With r²SCAN, we obtain for ScFeAl in Imma, No. 74 a Fe–Fe nearest-neighbor distance of 2.57 Å, a Fe–Al nearest-neighbor distance of 2.58 Å and a Sc–Fe nearest-neighbor distance of 2.95 Å. Calculations on Ti2RuGe2 in P4/mbm with r²SCAN yield an ε2 at 3 eV excluding the intraband (Drude) term of 15 and an ε2 at 5 eV excluding the intraband (Drude) term of 8.9. Calculations on ScGa2Si in P4/mmm, No. 123 with r²SCAN yield a mean Bader atomic volume of scandium of 10.8 Å3, a mean Bader atomic volume of gallium of 17.6 Å3 and a mean Bader atomic volume of silicon of 20.4 Å3. Calculations on Ti4CuGaC2 in P-6m2, No. 187 with r²SCAN yield a CIELAB lightness L* of 73, a colour parameter a* of -2, a CIELAB b* of -1 and a C* (CIELAB color) of 2. Calculations on Ti3Nb in Amm2, No. 38 with r²SCAN yield a bulk resistivity times mean free path along the axis where the product is largest of 16.3 ×10⁻¹⁶ Ω m². With r²SCAN, we obtain for AgCuF4 in P21/c a shear modulus of 20.6 GPa, a Young's modulus (Y) of 54.4 GPa, a lateral contraction ratio ν of 0.32, a density ρ of 5.26 g/cm^3, a modulus of hydrostatic compression of 39.3 GPa and a universal anisotropy factor AU of 6.1. With r²SCAN, we obtain for NaPuW2O8 in I-4 a net magnetic moment μ of 0.4 Bohr magnetons per atom. With r²SCAN, we obtain for La5PdCu2 in I4/mcm, No. 140 an E_form of -0.3 eV atom⁻¹. Calculations on Y2RhGa3 in Cm, No. 8 with r²SCAN yield a DOS at EF of 0.58 per eV per atom. With r²SCAN, we obtain for Na3UNp2N6 in C2/m, No. 12 a 5f orbital population per Np atom (occupied states) of 3.8, a centroid of the occupied Np 5f PDOS (E_VBM = 0) of -1.36 eV, a 2p orbital population per N atom (occupied states) of 3.8 and a centroid of the occupied N 2p PDOS (E_VBM = 0) of -3.02 eV. With r²SCAN, we obtain for YAuZn in P-62m, No. 189 an average Bader charge of Y of 1.75 e, an average Bader charge of Au of -1.66 e and an average Bader charge of Zn of -0.09 e. Calculations on Tl2RaO2 in R-3m, No. 166 with r2SCAN+rVV10 yield a thallium electric field gradient (Vzz) of -7.70 ×10²¹ V/m², an EFG asymmetry parameter η at the Tl site of 0.00, a radium electric field gradient (Vzz) of -23.9 ×10²¹ V/m², an EFG asymmetry parameter η at the Ra site of 0.00, an oxygen electric field gradient (Vzz) of -1.10 ×10²¹ V/m² and an EFG asymmetry parameter η at the O site of 0.00. Calculations on FeCo2RhN in P4/mmm, No. 123 with r²SCAN yield a 2p orbital population per N atom (occupied states) of 4.4 and a normalized first moment of the occupied N 2p projected density of states about EF of -6.82 eV. Calculations on Fe2Ni2Cu in C2/m, No. 12 with r²SCAN yield an incompressibility of 186 GPa. Calculations on ScRu4B4 in I41/acd, No. 142 with r²SCAN yield a Sc-3d N(EF) per eV per Sc atom of 0.85, a Ru-4d N(EF) per eV per Ru atom of 1.25 and a B-2p N(EF) per eV per B atom of 0.23. Calculations on Co(NH3)6(SeCN)Cl2 in C2/m, No. 12 with r2SCAN with spin–orbit coupling yield an energy separation of the spin-split valence bands of 0.00 meV, an α (VB spin splitting) of 0.00 eV Å, a spin-splitting energy ΔE (CB) of 0.00 meV and a SOC-induced spin-splitting parameter α (conduction band) of 0.00 eV Å. With r²SCAN, we obtain for Sn5S2Br6 in C2/m a r2SCAN Eg w/o SOC of 1.63 eV. With HSE06, we obtain for Ba2Co3F10 in C2/m, No. 12 a magnitude of the largest Co magnetic moment within atomic spheres of 2.64 μ_B. With r²SCAN, we obtain for Mn3Fe in Immm, No. 71 a reflectivity at 450 nm of 56 %, a reflectivity at 550 nm of 63 %, a reflectivity at 633 nm of 63 % and a reflectivity at 650 nm of 63 %. With r²SCAN, we obtain for Y3Ag in Pnma, No. 62 a V/N of 29 A^3/atom. Calculations on Hf2RuAu in P4/mmm with r²SCAN yield an ε2 at 0.5 eV excluding the intraband (Drude) term of 40, an ε2 at 0.75 eV excluding the intraband (Drude) term of 24, an ε2 at 1 eV excluding the intraband (Drude) term of 33, an ε2 at 1.25 eV excluding the intraband (Drude) term of 30, an ε2 at 1.5 eV excluding the intraband (Drude) term of 24 and an ε2 at 2 eV excluding the intraband (Drude) term of 13. With r²SCAN, we obtain for YScCo2Al in Imm2, No. 44 a Co–Co nearest-neighbor distance of 2.26 Å, a Co–Al nearest-neighbor distance of 2.52 Å, an Y–Co nearest-neighbor distance of 2.80 Å and a Sc–Co nearest-neighbor distance of 2.84 Å. Calculations on C32H36Al2Cl2CrN2S2 in P-1 with r2SCAN+rVV10 yield a net magnetic moment μ of 0.1 Bohr magnetons per atom. Calculations on ordered Hf0.5Zr0.5Co2 in F-43m, No. 216 with r²SCAN yield a net magnetic moment μ of 0.7 Bohr magnetons per atom.